Simulation summary

DFT (PBEsol) gives SrCaMgP2 (No. 36) a reciprocal of the direction-averaged inverse hole effective mass of 0.433 m₀, a G_Hill of 32.00 GPa, an isotropic Young's modulus in the Voigt–Reuss–Hill (VRH) scheme of 78.56 GPa, a VRH Poisson's ratio of 0.228 and a longitudinal sound velocity vl (polycrystalline) of 5.557 km/s.

AM05 gives Na4Mg2Zn2SbAs3 (No. 42) a reciprocal of the direction-averaged inverse hole effective mass of 0.097 m₀.

r2SCAN meta-GGA gives CsRbS (No. 166) (remark: doubtful) a reciprocal of the direction-averaged inverse hole effective mass of 2.779 m₀.

DFT (PBEsol) predicts that CsKPdCl4 (Pmmm) (remark: doubtful) has a reciprocal of the direction-averaged inverse hole effective mass of 3.792 m₀.

rMS-RPBEl gives Cs2AuSb (No. 63) a reciprocal of the direction-averaged inverse hole effective mass of 1.277 m₀.

DFT (PBEsol) predicts that BaGeF4 (No. 38) (remark: doubtful) has a reciprocal of the direction-averaged inverse hole effective mass of 2.538 m₀.

r2SCAN meta-GGA predicts that InGa2AlSb2As2 (No. 38) (remark: doubtful: the gap is so narrow that the bands may be inverted) has a reciprocal of the direction-averaged inverse hole effective mass of 0.204 m₀.

WC gives K2HgSe (Fm-3m) a reciprocal of the direction-averaged inverse hole effective mass of 0.597 m₀.

DFT (PBEsol) gives PbB2ZrS5O (P1) (remark: doubtful) a reciprocal of the direction-averaged inverse hole effective mass of 0.870 m₀.

mBEEF gives AuPO4 (I-4) (remark: doubtful) a reciprocal of the direction-averaged inverse hole effective mass of 2.866 m₀.

DFT (PBEsol) gives Na3LiH4Te4 (P1) (remark: doubtful) a reciprocal of the direction-averaged inverse hole effective mass of 0.883 m₀.

r2SCAN meta-GGA gives Ag2Al2STeSe2 (No. 5) a reciprocal of the direction-averaged inverse hole effective mass of 0.443 m₀, a largest normal-mode wavenumber at the simulation cell's Brillouin-zone center of 412.2 cm-1 and an alloy formation enthalpy from the C2 parent compounds Ag2Al2STe3 and Ag2Al2SSe3 of 6.613 meV atom⁻¹.